With DFT-r2SCAN, we obtain for ZnGeN2 (space group I-42d) (remark: signs depend on the cell's orientation) an electronic contribution to the Pockels coefficient r63 of -0.71 pm/V and an electronic contribution to the Pockels coefficient r41 of -0.70 pm/V.